Simulation summary

GGA-PBEsol run on Np2NSb in R-3m finished: magnetic moment = 1.85 μB per atom
LDA run on SbP3 in R3m finished: density of states within about 0.4 eV of the Fermi level = 0.214 states/eV per atom